Calculated properties

When a (10-10) film of Y3Rh2Au3 (about 12 Å thick (on the ordered crystal's own axes)) is calculated with DFT-HSE06, the electronic density of states near the Fermi level (within about 0.2 eV) is 0.337 states/eV per atom. We ran DFT-PBEsol on the (311) surface of Pd (8.2 Å slab) and found that its electronic density of states near the Fermi level (within about 0.2 eV) is 2.105 states/eV per atom. When BaScSi (space group P4/nmm) is calculated with TM, the electronic density of states near the Fermi level (within about 0.2 eV) is 1.028 states/eV per atom. We ran DFT-HSE06 on HfZr4C4N (space group I4/mmm) and found that its electronic density of states near the Fermi level (within about 0.2 eV) is 0.123 states/eV per atom. When the (112̄0) surface of Sc₂SbTe (space group No. 166) (6.2 Å slab) is calculated with DFT-PBEsol, the electronic density of states near the Fermi level (within about 0.2 eV) is 0.592 states/eV per atom. When TiTa₄W₅ (space group No. 123) is calculated with DFT-r2SCAN, the electronic density of states near the Fermi level (within about 0.2 eV) is 0.896 states/eV per atom. We ran LDA (VWN) on the (001) surface of UMoC₂ (space group No. 62) (11.0 Å slab) and found that its electronic density of states near the Fermi level (within about 0.2 eV) is 1.255 states/eV per atom. When the (112̄0) surface of BaMgCu₂ (space group No. 166) (6.8 Å slab) is calculated with HSE12s (remark: doubtful), the electronic density of states near the Fermi level (within about 0.2 eV) is 0.451 states/eV per atom.